compound & symmetry & case & theory & remark & result & experiment \\
\hline
AlCuBaSi2 & I-4m2, no. 119 & - & optB86b-vdW & - & calculated electronic band gap 0.00 eV & - \\
Sn5Cu10Te13I2 & P1, no. 1 & long dopant–dopant distance & DFT (LDA) & doubtful: it includes the strain energy of another functional's geometry & pair interaction energy E_int (negative values indicate attraction) -0.067 eV & - \\
In7P6As & P1, no. 1 & - & DFT-PBEsol & - & unit-cell parameter a 4.180 Å; b-axis length 9.333 Å; c 10.23 Å & - \\
VSe2H & R3m & sheet, 5 layers & DFT-r2SCAN & doubtful & electron affinity 4.48 eV & - \\
Ni3CoZr2Si4 & P-4m2, no. 115 & neutral Co on the Zr site (Co_Zr), 40-atom cell, chemical potentials of the pure elements & DFT (LDA) & doubtful: it includes the strain energy of another functional's geometry & formation energy 4.26 eV & - \\
Pt2SrB & P3212, no. 153 & - & r2SCAN+SOC & - & N(E) within ~0.4 eV of EF 0.354 states/eV per atom & - \\
(110) Cu4NiRh surface & P4/mmm, no. 123 & 5.4 Å slab & mBEEF & doubtful & N(E) within ~0.2 eV of EF 0.742 states/eV per atom & - \\
Rb2ZrCl4Br2 & C2/m & (010) surface, 10.9 Å film & optPBE-vdW & - & electron affinity 3.82 eV & - \\
Ga3Sr2 & Fdd2, no. 43 & - & PBEsol+D3(BJ) & - & N(E) within ~0.2 eV of EF 0.582 states/eV per atom & - \\
Hf2Ti2Mn3Ir & Pmmm & - & SevenNet-0 (machine-learned potential) & - & modulus of rigidity (Hill average) 48.32 GPa; Young's modulus (Voigt–Reuss–Hill average) 133.4 GPa; Γ-point frequency of the computational cell's topmost phonon branch 276.4 cm^-1; energy of mixing ΔE_mix (reference states: Hf4Mn3Ir and Ti4Mn3Ir, both in space group Pmmm) 21.36 meV per atom; Poisson's ratio (Voigt–Reuss–Hill average) 0.381; polycrystalline longitudinal elastic wave velocity vl 4.740 km/s & - \\
(0001) Au surface & R-3m, no. 166 & 14.3 Å slab & optPBE-vdW & - & work function Φ 5.41 eV & Au (Fm-3m): work function = 5.1 eV (photoelectric) \\
ZnPd6Zr & P4/mmm, no. 123 & neutral Pd-site vacancy (V_Pd) (site 2 of 2), simulation box of 32 atoms & DFT-r2SCAN & - & average nearest-neighbor outward relaxation at the defect site -0.043 Å; maximum host-atom displacement 0.064 Å & - \\
Hg4SSe3 & Pmn21, no. 31 & As-on-Se substitution (As_Se) (site 1 of 2), 1/12 substitution & MACE-MPA-0 (machine-learned potential) & - & ΔE_sub 0.86 eV & - \\
Hf3C2N & P-3m1, no. 164 & neutral N on the C site (N_C), 54-atom cell, chemical potentials of the pure elements & optB88-vdW & doubtful: it includes the strain energy of another functional's geometry & formation energy -1.91 eV & - \\
IrNiCuAl & F-43m & (110) surface, 6.2 Å film & HISS & doubtful: it includes the strain energy of another functional's geometry & surface energy per unit area 2.19 J m-2 & - \\
TiNbWAl & F-43m & (110) surface, 4.5 Å film & DFT-HSE06 & - & work function Φ 4.14 eV & - \\
Ti4SbN2S & P-6m2 & neutral N vacancy, 32-atom cell, from the pure elements & vdW-DF3-opt1 & doubtful: it includes the strain energy of another functional's geometry & formation energy 4.53 eV & - \\
CaOBr & C2/m, no. 12 & - & r2SCAN+D3(BJ) & doubtful & electron effective mass 1.28 mₑ & - \\
NbZrSe4 & P2/m, no. 10 & ultrathin sheet, layer count 2 & rVV10 & - & work function Φ 5.22 eV & - \\
HoCuPb & P63mc & - & TM & - & N(E) within ~0.2 eV of EF 1.902 states/eV per atom; spin polarization around the Fermi energy -83.42 %; max. atomic spin moment ms 3.577 μB & - \\
Cs2NaLiTeSe & I212121 & - & DFT-PBEsol & - & calculated electronic band gap 2.16 eV & - \\
Al4ZnIr5 & P4/mmm, no. 123 & - & GAM & - & N(E) within ~0.2 eV of EF 0.145 states/eV per atom & - \\
MnScO3 & P21/c, no. 14 & N-on-O substitution (N_O) (site 1 of 3), 1/24 substitution & DFT-r2SCAN & not the ground state & calculated maximum gap around the Fermi energy 0.238 eV; calculated gap between the highest occupied and lowest unoccupied levels 0.238 eV & - \\
SbAlTe3 & P21/m & (010) surface, 6.1 Å film & DFT-r2SCAN & - & surface energy per unit area 0.24 J m-2 & - \\